Simulation summary

H at an interstitial site in low-density amorphous InGaZnO<sub>4</sub>, ρ = 4.75 g cm⁻³, 168-atom sample no. 4 by HSE06 + transition-state theory with r²SCAN prefactors (remark: a learned potential made the glass; the activation energy is too high, to judge by measurements) → diffusion activation energy of the defect (charge state +1, 100–400 °C) 1.06 eV, log10 of the diffusion pre-exponential factor D<sub>0</sub> in cm²/s, charge state +1, 100 to 400 °C -1.7
In dangling-bond defect (two In–P back bonds, one In–O) in the interfacial region of Al<sub>2</sub>O<sub>3</sub> on In-terminated InP(001), 0.5 Å into the InP from interface 1, the upper cation-terminated (001) face of InP against Al2O3, total charge 0, reaction: In• + HCl → In-Cl + H by LC-ωPBE (remark: one path at one site in one model; the released atom ends up bonded, not free; not checked against measurements) → initial-state energy, E<sub>IS</sub>, with the lone neutral dangling bond and HCl in the gas phase as the energy zero -0.08 eV
bare m-ZrO<sub>2</sub>(001) surface, C atom (in C2H5S; bonded to 3 H and C) of reacted EtSH (split into C2H5S (on Zr) and H (on O)), coverage 0.93 per nm² by PBEsol ΔSCF on r²SCAN+rVV10 geometries (remark: not checked against measurements; the surface is metastable, as it has a lower form; other products may be lower) → C 1s core-level shift vs. C bonded to 3 H and C in gaseous EtSH -0.97 eV
hydroxylated monoclinic HfO2(-111), with 2.3 terminal OH and 2.3 bridging OH per nm², Hf atom (in C9H23HfN3; bonded to 3 N, and to 2 O of the surface) of the adsorbed product of the step O-Hf(NEtMe)3* + O → O-Hf(NEtMe)2(NMeCHMe)* + OH (earlier: Hf(NEtMe)4 binds at O-H and loses NEtMe as HNEtMe), coverage 0.76 per nm² by PBEsol ΔSCF on r²SCAN+rVV10 geometries (remark: not checked against measurements; the product may have lower forms; less sure for a transition metal in a compound) → Hf 4f7/2 core-level shift (CLS) referenced to Hf coordinated by 4 N in the free Hf(NEtMe)4 molecule 0.18 eV
AlF<sub>3</sub> + SiH(CH<sub>3</sub>)<sub>3</sub> → AlHF<sub>2</sub> + SiF(CH<sub>3</sub>)<sub>3</sub> (gas-phase ligand exchange) by ωB97X-D3(BJ) → distance between the Al and F atoms of the reacting bond in the first reactant 1.64 angstrom, BO_Mayer(Al–F) of the reacting bond in reactant 1 1.15, Al partial charge in the first reactant (Hirshfeld scheme) 0.86 e, length of the reacting Si–H bond in the second reactant 1.49 angstrom, Mayer bond order (MBO) of the reactive Si–H bond in the second reactant 0.94, silicon partial charge in reactant 2 (Hirshfeld scheme) 0.36 e
reaction Rh(EtCp)(CO)2* → Rh(cyclo[C(CHCH3)CHCHCHCH])(CO)2* + H* on Rh(111) precovered with 1.3 (EtCp) per nm², 1.57 nm² cell by RPBE//rev-vdW-DF2 → activation energy (E<sub>a</sub>) relative to the adsorbed reactant state 0.81 eV, transition-state energy referenced to the vapour-phase reactant -0.17 eV
a shorted capacitor of tetragonal (P4mm) BaTiO3 (001) between Ru(0001) electrodes, 11 cation planes thick, ending in BaO, hcp Ru strained to fit the film, single domain by PBEsol with a finer k-mesh on r²SCAN+rVV10 geometries (remark: the same calculation in r2SCAN+rVV10 missed its lab check; an interface reacted; includes any change in the interface's bonding) → electron barrier with polarization pointing away from the electrode minus that with it pointing toward the electrode -0.14 eV
ZrF<sub>4</sub> in the amorphous phase, reaction Zr* + 4 F* + 4 C2H6(g) → Zr vacancy + Zr(C2H5)4(g) + 4 HF(g) at a top Zr atom (originally bonded to 6 F), 1.39 nm² cell by ωB97M-V//r²SCAN+rVV10 (remark: r2SCAN+rVV10 missed its lab check on which materials etch; one site of one small amorphous model) → overall reaction energy, normalised to the number of atoms removed 13.16 eV
GaP in F-43m, Mg_Ga at the P-core Lomer edge dislocation, Burgers vector 1/2⟨110⟩, line along ⟨110⟩, glide plane (001), core structure: 5/7 ring, one defect per 15.4 Å of line by r²SCAN (remark: the crystal between the cell's cores is strongly sheared) → nearest-neighbor distance of Mg at the dislocation core, charge state -1 2.53 angstrom, Löwdin charge on Mg at the dislocation core in charge state -1 1.42 e, distance of the lowest-energy site from the dislocation core centre, charge state -1 3.4 angstrom, Voronoi excess volume, before segregation, of its most favourable core site at charge -1 18.0 %
pristine rutile GeO<sub>2</sub>(110) after substitution of 2 Br for each of 2.8 O/nm², reaction O(surface) + Br2(g) → 2 Br(surface) + 1/2 O2(g), 1.07 nm² cell by r²SCAN+rVV10 (remark: not checked against measurements; sensitive to the slab's thickness) → integral reaction energy at this coverage, averaged from zero coverage 0.34 eV
wurtzite ZnO(10-10) fluorinated to 11.9 F/nm², Cl atom (bonded to 2 Zn of the surface) of reacted SiCl4 (split into Cl3Si (on O) and Cl (on Zn)), coverage 0.75 per nm² by PBEsol ΔSCF on r²SCAN+rVV10 geometries (remark: not checked against measurements; the surface is metastable, as it has a lower form; other products may be lower) → Cl 2p3/2 core-electron binding energy shift (ΔCEBE) relative to Cl bound to Si in an isolated SiCl<sub>4</sub> molecule -1.19 eV
fourth transition state in the aqueous cleavage of the Si-N bond of Si(NH2)2(OH)-NH2 (a cluster model of silicon nitride) by HO2⁻ (keeping its O-O bond), 3 further explicit waters, etchant at 1 mol/L, associative path; at this point: Si-N breaks by B3LYP-D4/C-PCM → Si(central)–N(leaving) bond length 2.810 angstrom, magnitude of the imaginary vibrational frequency 71 1/cm
Si-site P complexed with H in the vicinity of the interface between SiO<sub>2</sub> and basal-plane 4H-SiC, 0.8 Å into the 4H-SiC from interface 1, the Si face, (0001), of 4H-SiC against SiO2 by HSE06 (remark: one site in one model; not checked against measurements) → E<sub>b</sub> (positive = bound) vs. H_i at 7.0 Å depth in 4H-SiC, E<sub>F</sub> = E<sub>VBM</sub> of 4H-SiC 1.61 eV, binding energy (bound if positive) versus interstitial H at a depth of 7.0 Å in 4H-SiC, Fermi energy at mid-gap of 4H-SiC 2.24 eV
interstitial F at the coincidence interface of tetragonal MoSi2(110) with TiN(001), one solute atom per 1.06 nm², matched at 6:12 surface cells, rotated by 1.7°, TiN strained by 2.7% and -3.8% by PBEsol (remark: the same calculation in r2SCAN missed its lab check; an idealized interface, with no sites tried inside the TiN) → Rice-Wang strengthening energy per solute atom (positive = strengthening, negative = embrittling), solute remaining on the TiN surface -2.76 eV
clean GaN(10-10), Si atom (bonded to 4 F, and to N of the surface) of intact adsorbed SiF4, coverage 1.01 per nm² by PBEsol ΔSCF on r²SCAN+rVV10 geometries (remark: not checked against measurements; partly dissociated, with a bond stretched by over 18%) → Si 2p3/2 binding energy shift relative to Si bonded to 4 F in gas-phase SiF<sub>4</sub> -3.23 eV
amorphous In-Ga oxide (In:Ga = 2:1), O atom (of those within 4 Å) whose 1s level changes most at an O vacancy (charge 0) by LAK on r²SCAN geometries (remark: such values missed their lab check; a learned potential made the glass; some sites may ionize in a larger cell; some sites aren't minima in HSE06; some sites include a lasting rearrangement of the glass) → mean absolute ¹⁷O NQCC (C_Q) of 29 oxygen sites 3.48 MHz, lowest absolute value of C_Q(¹⁷O) across 29 sites 1.69 MHz, greatest magnitude of C_Q = e²qQ/h for ¹⁷O among 29 sites 5.91 MHz, 1σ scatter of absolute ¹⁷O C_Q values over 29 sites 1.06 MHz, mean magnitude of the ¹⁷O quadrupolar coupling constant C_Q over the 4 sites coordinated by 2 In and 1 Ga 4.62 MHz, mean magnitude of the ¹⁷O quadrupolar coupling constant C_Q over the 6 sites coordinated by 2 In and 2 Ga 3.37 MHz
aqueous-phase scission of the titanium–oxygen bond in Ti(OH)F<sub>2</sub>-OTi(OH)<sub>3</sub> (a molecular model for TiO<sub>2</sub>) by HF, 3 further explicit waters, etchant at 1 mol/L, a path on which the metal first binds the new group by ωB97M-V/SMD//B3LYP-D4 (remark: this method missed its lab check; the change with temperature is unreliable; rough, as its top isn't a saddle; the metal has fewer neighbors than in many solids, so may react far more easily than its film; the metal may hold too few waters; ωB97M-V's barriers on metals are below measured ones; forms with a further bridge, which can be much lower, were left out) → Gibbs free energy barrier at 80 °C (largest rise from the reactants or any preceding minimum) 59.9 kJ/mol, base-10 logarithm of the per-bond Eyring rate in s⁻¹ at 80 °C and an etchant concentration of 1 mol L⁻¹ 4.0
V_O–N pair near the amorphous SiO<sub>2</sub>/β-Ga<sub>2</sub>O<sub>3</sub>(-201) heterointerface, 1.0 Å into the β-Ga2O3 from interface 1 by HSE06 (remark: one site in one model) → total spin magnetic moment (q = +4) 1 μB, distance from the N atom to its nearest bonded neighbor, O, in the +4 charge state 1.125 angstrom, IAO charge of the N atom, charge state +4 0.15 e, largest Hirshfeld atomic magnetic moment, on N, in charge state +4 0.47 μB
bilayer of GaSe-type GaInTe2 (Te-Ga-In-Te from the bottom) on GaSe-type GaInTe2 (Te-In-Ga-Te from the bottom) in AbbA AccA stacking, sites lettered from the bottom, anions in capitals by rev-vdW-DF2 (remark: not checked against measurements; sensitive to the choice of valence shells) → energy relative to AbbA BaaB stacking 94.21 meV per unit cell, spacing of the atomic planes bounding the van der Waals gap 4.217 angstrom
Ir in Fm-3m, brittle cleavage along a (111) sheet of La solutes occupying Ir lattice sites, 3.91 La per nm² or 1 per 4 primitive cells of the plane, neutral cell, cut between atomic planes 2.22 Å apart by r²SCAN (remark: not checked against measurements; r2SCAN probably overstates the clean faces' magnetism) → change in unrelaxed cleavage energy per La atom with respect to the pristine crystal -1.77 eV, maximum traction under rigid separation 30.2 GPa, relative shift of the maximum traction from the pure-crystal value -28.9 %
P substituting for Al at the Σ5 (210)[001] symmetric tilt grain boundary in RuAl with the CsCl structure, substituting for Al 3.6 Å from the boundary plane, one solute atom per 1.19 nm² by r²SCAN (remark: not checked against measurements) → E<sub>seg</sub> vs. substitutional solute in bulk RuAl (E<sub>seg</sub> < 0: segregation favored) 0.09 eV
interstitially incorporated Ir in amorphous CaMgSi<sub>2</sub>O<sub>6</sub>, charge +3, Fermi level at mid-gap, mean over cells' lowest sites by HSE06 on r²SCAN geometries (remark: not checked against measurements; a learned potential made the glass) → solution energy referenced to the isolated Ir atom -2.47 eV
initially bare Ru(10-10), after adsorbing 4.4 N per nm², reaction N(g) → N(surface), 0.92 nm² cell by rev-vdW-DF2//r²SCAN+rVV10 (remark: r2SCAN+rVV10 missed its lab check; r2SCAN+rVV10's magnetism here may be an artefact) → integral reaction energy at this coverage, averaged from zero coverage -5.95 eV
the third transition state in the aqueous cleavage of the Si-N bond of Si(NH2)2F-NHSiH3 (a cluster model of silicon nitride) by HF2⁻, 6 further explicit waters, etchant at 1 mol/L, associative path; at this point: 2 H transfers by ωB97M-V/SMD//B3LYP-D4 → Wiberg bond index (WBI) for the Si-N bond to the departing group 0.63, IAO net charge q(Si) of the central atom 1.81 e, net atomic charge of the leaving N from IAO population analysis -1.16 e